First-principles data

Task: estimate the Boltzmann equation in r²SCAN+U result for ZnNiO2 in R-3m (temperature: 300).
Answer: mean width of the phonons, as a share of their frequency, at 300 K by the Boltzmann equation in r2SCAN+U 3.53 % and share of the lattice thermal conductivity that is tunnelling between modes at 300 K by the Boltzmann equation in r2SCAN+U 2.79 %